Tl3Sr2YO8 (thallium strontium yttrium oxide) (Pmc2_1)
functional: DFT (r2SCAN)
work of adhesion at the interface with Pt(111) calculated with the r2SCAN functional: 1.28 J m-2
γ_int with Pt(111) (r2SCAN): 1.31 J m-2
wetting ratio with the platinum (111) surface calculated using the r²SCAN meta-GGA: 0.38

SrZnO2 (strontium zinc oxide) (Pnma), partner: Pt(111)
functional: DFT (r2SCAN)
work of adhesion at the interface with Pt(111) calculated with the r2SCAN functional: 0.81 J m-2